## Pt5Zn3 (space group Cmmm), neutral Zn-on-Pt antisite defect (Zn_{Pt}) (site 1 of 3), Pt-rich environment, 32 atoms per supercell
HSE06 results
remark: doubtful: it includes the strain energy of another functional's geometry
defect formation energy: 0.49 eV

## La4GeAsS2 (space group P2/m), neutral Ge-on-As antisite defect (Ge_{As}), 32-site supercell, all Δμ = 0 relative to the elemental phases
LDA results
remark: doubtful: it includes the strain energy of another functional's geometry
defect formation energy: 1.69 eV

## ordered InP0.5Sb0.5 (space group P3m1), neutral vacant Sb site (Vac_{Sb}) (site 2 of 3), 36-site supercell, all Δμ = 0 relative to the elemental phases
MACE-MPA-0+D3(BJ) (machine-learned potential) results
defect formation energy: 0.56 eV

## Au4Ag3Bi (space group Pmma), neutral Au-on-Ag antisite defect (Au_{Ag}) (site 3 of 3), 32-site supercell, all Δμ = 0 relative to the elemental phases
MACE-MPA-0 (machine-learned potential) results
remark: doubtful: the cell, or its vacuum, may be too small for this result
defect formation energy: -0.01 eV

## Cd2HgZnS4 (space group Pmm2), neutral Hg-on-Zn antisite, 32-atom cell, from the pure elements
HSE06 results
remark: doubtful: it includes the strain energy of another functional's geometry
defect formation energy: 1.45 eV

## NaBaHgBi (space group F-43m), neutral Ba self-interstitial (Ba_{i}), 32-site supercell, all Δμ = 0 relative to the elemental phases
r2SCAN results
defect formation energy: 1.20 eV

## Y4Rh3Pt (space group P4/mmm), neutral Rh vacancy (site 3 of 3), 32-atom cell, from the pure elements
PET-MAD-S 1.6 (machine-learned potential) results
defect formation energy: 1.69 eV

## LaScRhSi2 (space group I-4m2), neutral vacant Rh site (Vac_{Rh}), 25-site supercell, all Δμ = 0 relative to the elemental phases
SevenNet-0 (machine-learned potential) results
defect formation energy: 2.21 eV

## Ni8Ge (space group I4/mmm), neutral Ni vacancy (next to 2 Ge and 10 Ni), 27-atom cell, Ge-rich
r2SCAN+rVV10 results
remark: doubtful: it includes the strain energy of another functional's geometry
defect formation energy: 1.22 eV

## Mg3La4Ag (space group P4/mmm), neutral vacant La site (Vac_{La}) (8-fold site), 32-site supercell, all Δμ = 0 relative to the elemental phases
PBEsol results
remark: doubtful
defect formation energy: 1.62 eV

## Cd4ZnSeTe4 (space group Cm), neutral Te vacancy (site 1 of 4), 30-atom cell, from the pure elements
LDA results
remark: doubtful: it includes the strain energy of another functional's geometry
defect formation energy: 3.11 eV

## Sc3ZrCo8 (space group R3m), neutral vacant Co site (Vac_{Co}) (site 2 of 4), 36-site supercell, all Δμ = 0 relative to the elemental phases
HSE06 results
remark: doubtful: it includes the strain energy of another functional's geometry
defect formation energy: 0.95 eV